[HSE06 hybrid DFT] In3Se (R-3m), (11-20) surface, 5.9 Å film: DOS within ~0.2 eV of EF = 0.213 states/eV per atom
[MS1] Ti2GaC (R-3m), (11-20) surface, 4.6 Å film: DOS within ~0.2 eV of EF = 0.710 states/eV per atom
[r2SCAN meta-GGA] LaCoSi3 (1 0 0) (No. 107), film thickness 8.3 Å: DOS within ~0.2 eV of EF = 0.500 states/eV per atom
[HSE06 hybrid DFT] Nb5Cr (Cmmm), (010) surface, 13.4 Å film: DOS within ~0.2 eV of EF = 0.920 states/eV per atom